First-principles data

clean (110) facet of W, reaction MoO2Cl2 → MoOCl2* + O* at a full inhibitor layer of aniline (bound by aniline → C6H6N* + ½ H2; 2.7 per nm²), supercell area of 1.48 nm² by optB88-vdW//r2SCAN+rVV10 (remark: not checked against measurements; a higher saddle may lie on the way; from a constrained structure, not a true saddle; other bonds change too) => apparent activation energy relative to the separated reactants -2.57 eV, ΔE‡ shift of the TS level by the inhibitor (inhibited − uninhibited, best site on each) 1.72 eV
clean TiN (100) facet, Mo(CO)6 adsorbed on a full inhibitor layer of benzaldehyde (bound by benzaldehyde → benzaldehyde*; 2.2 per nm²), supercell area of 1.78 nm² by transition-state theory on rev-vdW-DF2//r2SCAN+rVV10 (remark: not checked against measurements; its electronic state is in doubt; with estimated vibrations) => common logarithm of k$_{des}$ in s⁻¹ for the molecularly adsorbed species leaving intact at 150 °C 11.8